| Formula | Symmetry | Case | Method | Strain energy per atom [meV per atom] | Half-trace of the in-plane stress tensor (compression negative) [GPa] |
|---|---|---|---|---|---|
| ordered In0.5Ga0.5Se0.25Te0.75 | Fmm2 | (001) biaxial strain, ε∥ = -2.25%, ε⊥ = 0 | DFT (PBE) | 5.967 | -1.490 |